DFT results

Crystal, Symmetry, Case, Method, Remark, Vacuum work function [eV]
Sr₃Ca₅(112̄0), R3̄m, 4.0 Å slab, optB88-vdW, -, 2.6
TaPd(110), P4/mmm, 9.8 Å slab, HSE06, -, 4.2
RuFeIrSi(110), F4̄3m, 6.2 Å slab, HSE06, -, 4.7
CaAuZn₃(110), Cmcm, 10.2 Å slab, r2SCAN, -, 3.7
AuAg₈, -, "film, in (110) orientation,, parent-cubic {100} orientation, thickness of about 12 Å, with replacement of the outermost silver by indium", vdW-DF2, -, 4.1
ditungsten trinitride, -, "carbon-on-nitrogen substitution (CN) (3-fold site) in a sheet, 1 in every 21 substituted", HISS, doubtful, 7.8
RuCo5Al6, Cmmm, "(010) surface, 18.1 Å film", PBEsol, -, 4.9
NiPS(010), P2₁/c, 8.2 Å slab, HSE06, -, 5.5
SrIn₂Bi, -, "film, in (100) orientation,, approximately 10 Å thick, indexed in the unit cell of the ordered structure", HISS+SOC, doubtful, 3.4
Li₂ZnSi(0001), P6₃/mmc, 8.1 Å slab, r²SCAN+D3(BJ), -, 2.2
VW₅Mo₆(001), Immm, 19.9 Å slab, r²SCAN+SOC, -, 4.7
AcPtI, -, "neutral iodine-on-platinum antisite defect (IPt) in a sheet, 24-atom supercell", r²SCAN+rVV10, doubtful, 4.4
Ti₂Al₃(100), I4/mmm, 8.3 Å slab, r2SCAN, -, 3.7
Ir₄Zn₅, -, "film, in (110) orientation,, parent-cubic {100} orientation, thickness of about 11 Å, with replacement of the outermost zinc by cadmium", r2SCAN, -, 4.8
V3S4, C2/m, "(110) surface, 9.2 Å film", r2SCAN, not the ground state; doubtful, 5.0
RuZn₂Si, -, "film, in (101̄0) orientation,, ca. 10 Å thick, in the ordered crystal's own setting, outermost Ru sites occupied by Co", PBEsol, -, 4.3
Mg₃Y₃Au₂Ga(101̄0), P6̄2m, 13.1 Å slab, r2SCAN, -, 3.3
Ru₃CuAl₂(112̄0), P3̄m1, 4.2 Å slab, r2SCAN, -, 4.6
Y₄ZnAl, -, "film, in (101) orientation,, ~10 Å thick", PBEsol, -, 3.0
Ca2Ni, Pnma, "(010) surface, 3.9 Å film", HSE12s, -, 2.9
Heusler YCu₂In(110), -, 6.9 Å slab, PBEsol, -, 3.7
Sc₃PdGa₂, -, "film, in (101) orientation,, parent-cubic {310} orientation, thickness of about 9 Å, with replacement of the outermost gallium by aluminum", HSE06, -, 3.5
Nb₅Pd₄As₄, -, "film, in (110) orientation,, approximately 7 Å thick, with Ni on the outermost Pd sites", optB88-vdW, -, 4.5
Ti₃Sn₂N₅(100), C2/m, 15.0 Å slab, PBEsol, -, 3.9